DFT results

With PBEsol, we obtain for Hg₂Zn₃S₄Se in Imm2 (shear strain of +3% between the [100] and [010] directions) a direction-averaged hole mass m_h (harmonic mean) of 0.166 m₀, a strain energy per atom of 0.907 meV atom⁻¹ and a shear stress σ_s of 0.437 GPa. Calculations on YGa2AlN4 in P2/m with LDA yield a volumetric mass density of 6.290 g/cm3, an avg. NN distance r_NN of 2.073 Å, an a-axis lattice constant of 5.221 Å, a cell length b of 3.121 Å, a lattice parameter c of 5.296 Å and an interaxial angle β in the conventional cell of 107.7 degrees. Calculations on sodium azide (NaN₃) in C2/m (under an applied pressure of 1.5 GPa) with GLLB-SC yield an electron effective mass of 1.22 m₀. Calculations on TaTiO₄ in Cmmm (biaxially strained by +0.75% in the (100) plane) with PBE yield a volume of 11.6 Å³ per atom.